First-principles data

Calculations on Si substituting for Ga (9-fold site) in Mg2Ga [P31c] (1 in 18) with PBEsol (remark: doubtful: the cells may differ in a second way, such as a distortion that only some of them made, so their differences needn't come from the stated change) yield a density of electronic states g(E) within roughly 0.4 eV on either side of the Fermi level of 0.333 states/eV per atom.
With PBEsol, we obtain for Ti2TaNbAl10Hg2 [Pmm2] (far pair) a density of electronic states g(E) within roughly 0.4 eV on either side of the Fermi level of 0.494 states/eV per atom and a defect pairing energy (negative when pairing is favourable) of -0.753 eV.